Q: What does revPBE give for a (100)-oriented O<sub>2</sub>Zr surface (C2/m) (12.6 Å thick film) (remark: doubtful: it includes the strain energy of another functional's geometry)?
A: The γ<sub>surf</sub> is 0.73 J m-2.
Measurements on O2Zr (amorphous) find a mean surface energy of 0.5 J/m² (surface in air, drop solution calorimetry).

Q: What does PET-OMAD-S (machine-learned potential) give for KTlF3 (Fm-3m)?
A: The atomic volume is 20.9 Å³/atom.

Task: estimate the PBEsol result for a (110)-oriented AgCl<sub>2</sub>Na surface (P4/mmm) (8.3 Å thick film).
Answer: electron affinity χ 3.69 eV

Q: What does LDA give for HfMo<sub>2</sub>Se<sub>8</sub>W (Pmm2) (remark: doubtful: it includes the strain energy of another functional's geometry)?
A: The mixing energy relative to WMo<sub>3</sub>Se<sub>8</sub> and WHf<sub>3</sub>Se<sub>8</sub> in the Pmm2 structure is 37.19 meV per atom.

Q: What does PET-OMAD-S+D3(BJ) (machine-learned potential) give for AsIn<sub>3</sub>PSb (P3m1)?
A: The atomic volume is 28.3 Å³/atom.

Q: What does r2SCAN give for a (110)-oriented B2 CuPd surface (Pm-3m) (10.7 Å thick film) (remark: doubtful)?
A: The density of states N(E) averaged over approximately E<sub>F</sub> ± 0.2 eV is 0.648 states/eV per atom.

Q: What does PBE give for BaO<sub>6</sub>PbTi<sub>2</sub> (I4mm)?
A: The atomic volume is 14.2 Å³/atom.

Q: What does PBE give for a (001)-oriented fcc Pd surface (9.7 Å thick film)?
A: The γ<sub>surf</sub> is 1.52 J m-2.
As measured, Pd (fcc, Fm-3m) has a mean surface energy of 2.1 J/m².

Q: What does SevenNet-l3i5 (machine-learned potential) give for a (001)-oriented rock salt HfN surface (Fm-3m) (6.7 Å thick film)?
A: The γ<sub>surf</sub> is 1.38 J m-2.

Task: estimate the r2SCAN result for HfSi<sub>4</sub>V (Amm2).
Answer: ΔE<sub>f</sub> -0.38 eV/atom

Task: estimate the PBEsol result for Mg substituting for Li in Cl<sub>8</sub>CoLi<sub>6</sub> (I4/mmm) (substitution level 1/12) (remark: doubtful).
Answer: density of states N(E) averaged over approximately E<sub>F</sub> ± 0.4 eV 0.174 states/eV per atom and degree of spin polarisation around E<sub>F</sub> -99.92 %

Task: estimate the PET-OMat-S (machine-learned potential) result for the (001) surface of 2-MnP4 (P-1) (9.8 Å film).
Answer: γ<sub>surf</sub> 1.61 J m-2

Q: What does PBEsol give for N substituting for C (next to 3 Hf and 3 Ta) in HfTa2C3 (P-3m1) (1 in 12)?
A: The density of states N(E) averaged over approximately E<sub>F</sub> ± 0.4 eV is 0.285 states/eV per atom.

Task: estimate the MACE-MPA-0 (machine-learned potential) result for N<sub>5</sub>NiScV<sub>3</sub> (Amm2) (remark: doubtful: the cell and its end members may not have kept one structure).
Answer: mixing energy relative to ScV<sub>4</sub>N<sub>5</sub> and ScNi<sub>4</sub>N<sub>5</sub> in the P4/mmm structure -59.27 meV per atom

Task: estimate the PBEsol result for a (111) thin film of AuIn<sub>2</sub> (ca. 11 Å thick, outermost indium exchanged for tin).
Answer: mean nearest-neighbour distance 2.832 Å, distance between the outermost atomic planes 9.475 Å and nearest-neighbour distance from a substitution site to the rest of the slab 2.829 Å

Q: What does PET-MAD-S 1.6+D3(BJ) (machine-learned potential) give for Sb2SSeTe (R3m)?
A: The ΔE<sub>f</sub> is -0.20 eV/atom.

Q: What does PET-OMat-S (machine-learned potential) give for a (110)-oriented Al<sub>8</sub>Nb<sub>3</sub> surface (C2/m) (10.6 Å thick film)?
A: The γ<sub>surf</sub> is 1.86 J m-2.

Task: estimate the PBEsol result for a (11-20)-oriented CuPt-ordered AlInP<sub>2</sub> surface (10.1 Å thick film).
Answer: electron affinity χ 4.39 eV

Q: What does HSE06 give for a two-dimensional crystal of BN (P-6m2) (1L)?
A: The ionization potential (IP) is 6.59 eV.

Q: What does PBE give for NNbTa (Cm)?
A: The density of states N(E) averaged over approximately E<sub>F</sub> ± 0.4 eV is 0.398 states/eV per atom.

Q: What does SCAN give for a two-dimensional crystal of Bi<sub>2</sub>InSbTe<sub>6</sub>?
A: The theoretical largest gap near E<sub>F</sub> is 0.680 eV and the theoretical highest occupied to lowest unoccupied eigenvalue gap is 0.680 eV.

Q: What does LDA give for a (010)-oriented Ge<sub>2</sub>STe surface (Cm) (4.0 Å thick film)?
A: The electron affinity χ is 4.12 eV.

Task: estimate the PBEsol result for Al substituting for Ni in YNi2Si2 (I4/mmm) (1 in 10) (remark: doubtful: it includes the strain energy of another functional's geometry).
Answer: energy of substitution 0.69 eV

Q: What does PET-OMat-S (machine-learned potential) give for the (001) surface of NiO (Fm-3m) (12.6 Å film) (remark: not the ground state)?
A: The γ<sub>surf</sub> is 0.92 J m-2.